C$_{13}$H$_{12}$N$_2$O$_4$S$_2$ (P-1, triclinic) was studied in r²SCAN+rVV10, where its electron density-of-states effective mass equals 10 m_e, its conduction-band effective DOS at 300 K equals 8.1e+20 per cm³, its energy of the next conduction band above the lowest one equals 0.08 eV, its hole effective mass m$_p$* equals 3.1 m_e, its m$_{dh}$* equals 4.1 m_e and its effective density of states for holes at T = 300 K equals 2.1e+20 per cm³.
Within r²SCAN+U, Ce4RhBr5 (C2/m) is found to have a density of electronic states at ε$_F$ of 0.31 per eV per atom.